DFT results

optB88-vdW predicts that Ga6AuLa in P4/mmm (at 5 GPa) has a volume per atom of 19.1 Å³/atom.
r2SCAN+D3(BJ) predicts that Ir2TiY in P4/mmm has a heat of formation of -0.91 eV per atom.
HISS predicts that Y2Cu2Sn in Cmmm has a calculated energy band gap of 0.00 eV.
HSE03+SOC predicts that SnPt6Mg in P4/mmm has a density of electronic states g(E) within roughly 0.2 eV on either side of the Fermi level of 0.565 states/eV per atom.
DFT-PBEsol predicts that Ga2Rh3Nb in P4/mmm has a density of electronic states g(E) within roughly 0.2 eV on either side of the Fermi level of 0.338 states/eV per atom, a Hill-averaged shear modulus GH of 103.4 GPa, a polycrystalline Young's modulus (Hill) of 269.5 GPa, an elastic stiffness coefficient c11 of 370.3 GPa, an elastic stiffness coefficient c12 of 138.0 GPa and an elastic stiffness coefficient c13 of 174.6 GPa.
DFT (r2SCAN) gives In3P2As in Pmn21 a volume per atom of 26.6 Å³/atom.
hybrid DFT (HSE06) predicts that AgAuZr2 in Cmmm (remark: doubtful: it relaxed to a cell whose proportions differ from the given one's by over 8%; without LO-TO splitting) has a top zone-centre optical mode of 218 1/cm.
HSE06+D3 gives F in Cmce a cell parameter along the c axis of 6.762 Å, a crystal density of 2.027 g cm⁻³, an avg. NN distance rNN of 1.389 Å, a minimum first-shell coordination distance d_min of F of 1.389 Å and a longest F bond length in the first coordination shell of 1.389 Å. In experiments on F2 (solid), the density is 1.9 g/cm³.
DFT (LDA) gives PbSrF4 in R-3m (remark: doubtful: it includes the strain energy of another functional's geometry) a heat of formation of -3.33 eV per atom.
optB88-vdW predicts that RbSiH2 in C2 has a volume per atom of 23.3 Å³/atom.
HSE06+BSE gives β-cristobalite-type GeO2 in I-42d (+2.4% uniaxial strain along [001], other dimensions held) a binding energy of the lowest zero-momentum exciton of 1.180 eV, an energy of the lowest optically active exciton of 4.739 eV and a refractive index n at 589 nm with electron-hole interaction of 1.691. Measurements on unstrained GeO2 (amorphous) find a refractive index of 1.608 (at 589 nm, 293 K).
DFT-PBEsol gives ScBaLiP2 in I-4m2 a Debye temperature (elastic) of 323.7 K.
DFT-PBEsol gives beta-GaCo (at 9 GPa) an incompressibility of 243 GPa.
hybrid DFT (HSE06) predicts that MnTa3S8 in R-3m has a calculated energy band gap of 0.00 eV.
DFT (LDA) predicts that ZnCaSe2 in R-3m has a volume per atom of 21.0 Å³/atom.
DFT-PBEsol gives Sb4AlNAs4 in I-4 a density of electronic states g(E) within roughly 0.2 eV on either side of the Fermi level of 0.201 states/eV per atom.